Crystal & Space group & Case & Functional & Remark & DOS near E$_{F}$ (about ±0.2 eV) [states/eV per atom] \\
\hline
Cu2Al3 & P-3m1 & (11-20) surface, 6.1 Å film & LDA & doubtful & 0.255 \\